{"formula": "MgGa2HfO6", "sg": "R3", "xc": "r²SCANh+SOC", "calculated Eg^dir [eV]": 5.306}
{"formula": "BaSr2S3", "sg": "P-3m1", "xc": "r²SCAN+D3(BJ)", "calculated Eg^dir [eV]": 3.021}
{"formula": "SrBiAsO6", "sg": "P312", "case": "+2.4% biaxial strain in (0001), no Poisson relaxation", "xc": "DSH", "calculated Eg^dir [eV]": 4.364}
{"formula": "Cs2KRhH6", "sg": "Fm-3m", "xc": "r²SCAN+rVV10", "calculated Eg^dir [eV]": 3.089}
{"formula": "BaScSiF", "sg": "P4/nmm", "case": "under biaxial strain of +1.5% in the (100) plane", "xc": "evGW0@PBEsol", "calculated Eg^dir [eV]": 1.802}
{"formula": "Pb5Se3Te2", "sg": "Immm", "case": "at a pressure of 2 GPa", "xc": "HSE06", "calculated Eg^dir [eV]": 0.663}
{"formula": "zinc-blende beryllium sulfide", "case": "under biaxial strain of -1% in the (110) plane", "xc": "GW (G₀W₀@PBEsol)", "calculated Eg^dir [eV]": 7.075}
{"formula": "Cl", "sg": "P21/c", "case": "at 3 GPa", "xc": "HSE06+D3", "calculated Eg^dir [eV]": 4.080}
{"formula": "Mg2AuGaSe4", "sg": "I-42m", "case": "at a pressure of 8 GPa", "xc": "HSE06", "calculated Eg^dir [eV]": 2.302}
{"formula": "In4GaAlAs6", "sg": "P3m1", "xc": "SCAN+rVV10", "remark": "doubtful: the gap is so narrow that the bands may be crossed or inverted", "calculated Eg^dir [eV]": 0.082}
{"formula": "Ag2Ga2S3Te", "sg": "C2", "case": "+3% biaxial strain in the (001) plane, other dimensions held", "xc": "GLLB-SC", "calculated Eg^dir [eV]": 1.607}
{"formula": "In3Ga5P2As6", "sg": "R3m", "case": "+1.6% biaxial strain in (0001), no Poisson relaxation", "xc": "HSE06", "calculated Eg^dir [eV]": 0.516, "E_strain [meV atom⁻¹]": 6.202, "average in-plane normal stress (+ tensile, − compressive) [GPa]": 2.462}
{"formula": "TlInZnSiTe4", "sg": "I222", "case": "+1.5% strain along [100], no Poisson relaxation", "xc": "HISS", "calculated Eg^dir [eV]": 0.742, "E_strain [meV atom⁻¹]": 1.408, "σ (uniaxial, tension positive) [GPa]": 0.967}
{"formula": "Mg3Zn3Te5Se", "sg": "Cm", "xc": "SCAN", "calculated Eg^dir [eV]": 1.512}
{"formula": "MgZnTe2", "sg": "R3m", "xc": "LDA", "calculated Eg^dir [eV]": 1.151}
{"formula": "LiAlS2 (lithium aluminum disulfide)", "sg": "I-42d", "xc": "HSE06", "calculated Eg^dir [eV]": 4.606}